Computed values

Q: What does rVV10 give for Hf2TiSe3Te3 in P3m1 (remark: without LO-TO splitting)?
A: The highest zone-center phonon frequency is 246 cm⁻¹.

Task: estimate the GGA-PBEsol result for Tl2SnTe in I-42d (lattice fixed to that of In2SnTe) (remark: without LO-TO splitting).
Answer: highest zone-center phonon frequency 172 cm⁻¹

Q: What does r²SCAN give for NaSbO2 (sodium antimonite) in C2/c (remark: without LO-TO splitting)?
A: The highest zone-center phonon frequency is 606 cm⁻¹.

Task: estimate the GGA-PBEsol result for Ca2SnSe2S in Imm2 ((001) in-plane biaxial strain of +0.75%) (remark: without LO-TO splitting).
Answer: highest zone-center phonon frequency 213 cm⁻¹

Q: What does HSE give for La4CuIn in P4/mmm (remark: doubtful: it relaxed to a cell whose proportions differ from the given one's by over 8%; without LO-TO splitting)?
A: The highest zone-center phonon frequency is 114 cm⁻¹.

Q: What does HSE give for CaRhNiSi2 in I-4m2 (remark: without LO-TO splitting)?
A: The highest zone-center phonon frequency is 382 cm⁻¹.

Q: What does vdW-DF2 give for Ru2AlP in P4/mmm (remark: without LO-TO splitting)?
A: The highest zone-center phonon frequency is 376 cm⁻¹.

Q: What does PET-OMat-S (machine-learned potential) give for Ga3SbNAs3 in Pmm2 (lattice fixed to that of Ga3AlNAs3) (remark: without LO-TO splitting)?
A: The highest zone-center phonon frequency is 398 cm⁻¹.